orthorhombic TiSi3C4 in Amm2, -1% isotropic strain within the (001) plane
functional: mBEEF
volume: 11 Å^3/atom